Simulation summary

formula & symmetry & functional & mean atomic volume [Å³ per atom] \\
\hline
triclinic RuScMg₂O₆ & P-1, triclinic & r²SCAN & 10.9 \\